ordered Sn₀.₂Si₀.₃Ge₀.₅ (space group #119) was studied in GFN1-xTB (tight binding), where its c44 equals 32.97 GPa, its VRH Poisson's ratio equals 0.319, its Vickers hardness HV from an empirical formula equals 4.481 GPa, its aggregate compressional wave velocity VP equals 4.939 km s⁻¹, its polycrystalline shear wave velocity equals 2.545 km s⁻¹ and its Debye temperature (elastic) equals 290.9 K.